First-principles data

At the r²SCAN level, the aluminum–vacancy complex (AlZr–VO) in monoclinic hafnium zirconate (space group Pc) (polar orthorhombic phase, Hf and Zr in alternate (001) planes, charge -1, on the O site with 2 Hf at 2.12 to 2.24 Å and 2 Zr at 2.15 to 2.26 Å, atom: Zr with 6 O at 2.06 to 2.27 Å, 2.1 Å from the defect) (remark: the vacancy's electrons may be shared out unevenly) shows a ground-state Bader charge of Zr of 2.09 e and a shift in the QTAIM atomic charge of Zr from its value in the defect-free crystal of -0.58 e.
According to r²SCAN, scandium replacing zirconium (ScZr) in monoclinic zirconium oxide (charge -1, atom: Zr with 7 O at 2.01 to 2.30 Å, 3.9 Å from the defect) has a ground-state Bader charge of Zr of 2.65 e and a shift in the QTAIM atomic charge of Zr from its value in the defect-free crystal of -0.01 e.
At the r²SCAN on r²SCAN+rVV10 geometries level, a Zr atom (in C6H17N2OZr; bonded to 2 N and O, and to 2 O of the surface) of the adsorbed product of the step O-Zr(NEtMe)3* + H2O → O-Zr(NEtMe)2(OH)* + HNEtMe (earlier: Zr(NEtMe)4 binds at O-H and loses NEtMe as HNEtMe) on α-cristobalite SiO2(101) with 4.9 single silanols per nm² (coverage 0.61 per nm²) (remark: the product may have lower forms) shows a Bader charge on Zr in the ground state of 2.49 e, a Zr Bader charge (core-hole state, incl. hole charge) of 2.46 e and an adsorbate's uptake of Bader electrons in response to core ionisation (overstates the charge transfer) of 0.22.